First-principles data

PBE+D3 gives Pb substituting for Sb in BiSbSeTe2 in R3m (1 in 7) (remark: doubtful: it includes the strain energy of another functional's geometry) a substitution energy E$_{sub}$ of -0.27 eV. PET-OMat-S (machine-learned potential) predicts that Ge substituting for Al in GaAl2Sb2As in Cm (1 in 10) has a substitution energy E$_{sub}$ of 0.84 eV. DFT (LDA) predicts that aluminum-site nickel (NiAl) in G-phase MnAl$_{12}$ (site fraction 1/24) (remark: doubtful: it includes the strain energy of another functional's geometry) has a substitution energy E$_{sub}$ of -0.23 eV. DFT (PBE) gives Ge substituting for Sb in Na9Sb2P in C2/m (1 in 4) (remark: doubtful: it includes the strain energy of another functional's geometry) a substitution energy E$_{sub}$ of 1.97 eV. SevenNet-0 (machine-learned potential) predicts that Mg substituting for Ag in AgCuIn4 in I422 (1 in 4) has a substitution energy E$_{sub}$ of -0.01 eV. vdW-DF-C09 gives silicon-site aluminum (AlSi) in beta-yttrium disilicate (site fraction 1/6) (remark: doubtful: it includes the strain energy of another functional's geometry) a substitution energy E$_{sub}$ of 2.41 eV. rSCAN predicts that Cd substituting for Al (next to 3 As and 1 Sb) in Al2AsSb in R3m (1 in 14) (remark: doubtful: it includes the strain energy of another functional's geometry) has a substitution energy E$_{sub}$ of 0.90 eV. DFT (PBEsol) predicts that hafnium-site lead (PbHf) in HfSiS in P4/nmm (biaxial ε$_{∥}$ = -1% on (001), doping level 1/8) has a substitution energy E$_{sub}$ of 5.07 eV. PET-OMat-S (machine-learned potential) gives Nb substituting for Mo (site 2 of 2) in WMo3N4 in P-3m1 (1 in 12) a substitution energy E$_{sub}$ of -1.06 eV. DFT (PBE) predicts that tin-site antimony (SbSn) in Sr$_{2}$TiSnO$_{6}$ in I4/m (site fraction 1/4) (remark: doubtful) has a substitution energy E$_{sub}$ of 1.51 eV. MACE-MPA-0 (machine-learned potential) gives gold-site lithium (LiAu) (site 1 of 2) in AuSn$_{2}$In$_{2}$ in C2 (site fraction 1/6) a substitution energy E$_{sub}$ of 0.31 eV. DFT (PBE) gives sulfur-site iodine (IS) in chalcopyrite CuBS$_{2}$ (site fraction 1/16) a substitution energy E$_{sub}$ of 3.22 eV. DFT (PBE) predicts that zirconium-site tantalum (TaZr) in C16 Zr$_{2}$Ni (site fraction 1/16) has a substitution energy E$_{sub}$ of 0.35 eV. optB86b-vdW gives Al substituting for Sn in ZrNiSn in I-4m2 (under -1% of biaxial strain in the (001) plane, 1 in 8) a substitution energy E$_{sub}$ of 0.89 eV. DFT (PBE) predicts that nickel-site manganese (MnNi) in Co$_{3}$NiSi$_{4}$ in R3 (site fraction 1/4) has a substitution energy E$_{sub}$ of -0.18 eV. PET-OMat-S (machine-learned potential) gives indium-site tin (SnIn) (site 4 of 4) in In$_{2}$GaN$_{3}$ in P3m1 (site fraction 1/12) a substitution energy E$_{sub}$ of 0.17 eV.